Simulation summary

HSE06 gives In on Si's site next to S on Si's site in diamond cubic Si (Fd-3m) (net spin 0 μB at charge +1 and 1 μB at charge 0) (remark: such energies were too low in their lab check) a vertical PL energy, conduction band electron captured by the defect at q = +1 of 0.14 eV, a vertical optical ionization energy, electron to the conduction band, initial charge state 0 of 0.23 eV, a vertical emission energy for recombination of a valence band hole with the defect in charge state 0 of 0.91 eV and an E_abs for hole photoemission to the valence band from q = +1 (vertical) of 1.00 eV.
DD-r2SCAN gives P on O's site in β-Ga2O3 (C2/m) (on the O site with 3 Ga neighbours at a mean 1.91 Å, net spin 1 μB at charge +2 and 0 μB at charge +1, in a metastable form at charge +1) (remark: one charge is never the lowest (negative U); the host also self-traps holes; such values missed their lab check) a vertical emission energy for recombination of a valence band hole with the defect in charge state +1 of 1.64 eV and an E_abs for hole photoemission to the valence band from q = +2 (vertical) of 4.15 eV.
DD-r2SCAN gives the Mg_Ga–V_N complex in wurtzite gallium(III) nitride (spin state with total moment 1 μB for defect charge +1 and 0 μB for defect charge 0) (remark: one charge is never the lowest (negative U); such values missed their lab check) a vertical PL energy, conduction band electron captured by the defect at q = +1 of 1.64 eV, a vertical optical ionization energy, electron to the conduction band, initial charge state 0 of 3.51 eV, a vertical emission energy for recombination of a valence band hole with the defect in charge state 0 of 0.18 eV and an E_abs for hole photoemission to the valence band from q = +1 (vertical) of 2.05 eV.
HISS gives Os on In's site in bixbyite In2O3 (Ia-3) (on the In site with 6 O neighbours at a mean 2.18 Å, net spin 3 μB at charge +2 and 2 μB at charge +1) (remark: such values missed their lab check) a vertical PL energy, conduction band electron captured by the defect at q = +2 of 0.20 eV and a vertical optical ionization energy, electron to the conduction band, initial charge state +1 of 1.93 eV.